adsorbed CH on Rh(211) by rev-vdW-DF2 => shortest bond from adsorbate C to surface Rh 2.09 Å, C-H bond length within the adsorbate 1.11 Å